crystal	space group	case	functional	remark	result
orthorhombic Zr$_2$MgAl	Pmmm	-	SevenNet-0 (machine-learned potential)	doubtful: it relaxed to a cell whose proportions differ from the given one's by over 8%	lowest optical phonon at the zone centre (negative if imaginary) 74.51 cm⁻¹
rhombohedral WTe$_3$Se$_8$	R$\bar{3}$m	at 1 GPa	r2SCAN+rVV10	without LO-TO splitting	highest zone-center phonon 219 cm⁻¹
tetragonal MgCuZnCdSe$_4$	I$\bar{4}$	-	r2SCAN	-	volume 24 Å³ per atom
rhombohedral CaZrN$_2$	R$\bar{3}$m	-	r2SCAN	-	lattice constant a 3.314 Å; lattice constant c 16.82 Å; density 4.961 g/cm³; mean distance to the nearest neighbour 2.318 Å; shortest distance from Ca to its first shell of neighbours 2.495 Å; longest distance from Ca to its first shell of neighbours 2.495 Å
rhombohedral ordered AlTe$_{0.5}$S$_{0.5}$	R3m	on the lattice of Ga2TeS	PBEsol	-	density of states within about 0.2 eV of the Fermi level 0.272 states/eV per atom; mean Fermi velocity 6.551 10⁵ m/s
SrMgAu2Al2	P-3m1	-	HSE06	-	lowest optical phonon at the zone centre (negative if imaginary) 61.06 cm⁻¹
tetragonal Mg$_3$Sc$_4$Rh	P4/mmm	-	SevenNet-l3i5 (machine-learned potential)	-	bulk modulus 50 GPa
orthorhombic SiH$_3$I	Pmn2$_1$	at 1.5 GPa	DD-r2SCANH	-	calculated smallest direct gap 5.348 eV
cubic NbIrCo$_4$	F$\bar{4}$3m	-	PET-OMat-S (machine-learned potential)	-	shear modulus (Hill average) 87.32 GPa; Young's modulus (Hill average) 228.0 GPa; elastic constant C11 316.2 GPa; elastic constant C12 135.3 GPa; elastic constant C44 85.28 GPa; Poisson's ratio (Hill average) 0.306
monoclinic Cd$_6$SeS$_3$Te$_2$	C2	-	PBEsol	-	electron effective mass 0.06 electron masses
tetragonal BeZnCd$_2$S$_4$	P$\bar{4}$2m	-	HSE06	doubtful: it includes the strain energy of another functional's geometry	energy of mixing from BeCd3S4 and BeZn3S4 in the P-43m structure 14.23 meV/atom
rhombohedral InAl$_4$P$_3$As$_2$	R3m	-	r2SCAN+D3(BJ)	-	calculated band gap 1.5 eV